DFT results

Zn₂STe (space group R3m), Se dopant on a S site, 1 in 7; SevenNet-l3i5 (machine-learned potential); ΔE_sub: -0.05 eV